Calculated properties

monoclinic AlNbO4, W at the Nb position
functional: DD-RSH-CAM
remark: further charges may be stable
(+/0) defect level above the top of the valence band: 4.66 eV
(+/0) defect level below the bottom of the conduction band: 1.98 eV

tetragonal MgBeSn2P4 (112) surface [I-4], outermost layer 2 P (out of 3 P), subsurface MgBeSn2, from the bulk band edges
functional: hybrid DFT (HSE06)
ionization energy: 5.94 eV

alpha-quartz SiO2 [P3221], Zr at the Si position adjacent to an O vacancy
functional: PBE0
(0/-) defect level above the top of the valence band: 7.16 eV

Sc0.75Y1.25O3 [Ia-3], disordered solid solution
functional: DFT (r2SCAN)
mean atomic volume: 13.8 Å³ per atom